The band of the Hf-O stretch of OH bonded to Hf (mixed with the motion of the slab's own bonds; the higher in wavenumber of 2 such; one mode per cell) at the reacting site after the step Hf-O-H* + SiH(NMe2)3 → Hf-O-SiH(NMe2)2* + HNMe2 (earlier: HfCl4 binds at O-H and loses Cl as HCl, then H2O replaces the grafted group's Cl with OH, releasing HCl (three times)) on low-cristobalite SiO₂(101) (single-silanol coverage: 4.9 nm⁻²) (simulation cell of 1.6 nm²) was studied in rev-vdW-DF2 (remark: the product may have lower forms), where its mean internuclear distance r of the bonds taking part in the stretch equals 1.942 Å.
Within DFT (PBEsol), the band of the Ga-O stretch of O bonded to Ga and Si (one mode per cell) at the reacting site after the step O-SiH2(NEt2)* + H2O → O-SiH2(OH)* + HNEt2 (earlier: SiH2(NEt2)2 binds at O-H and loses NEt2 as HNEt2) on amorphous InGaZnO₄ with a surface OH density of 6.9 nm⁻² (simulation cell of 1.2 nm²) (remark: one small patch, and a learned potential made the glass; the product may have lower forms) is found to have a mean internuclear distance r of the bonds taking part in the stretch of 1.799 Å.
Within rev-vdW-DF2, the band of the Si-H stretch of SiH bonded to three Si (the higher in wavenumber of 2 such; 2 modes per cell) at the reacting site after the step Si-H* + Mo(NtBu)2(NMe2)2 → Si-Mo(NtBu)2(NMe2)* + HNMe2 on Si(100)-(2×1), with one H on each dimer atom (1.2 nm² cell) (remark: the product may have lower forms) is found to have a mean internuclear distance r of the bonds taking part in the stretch of 1.502 Å.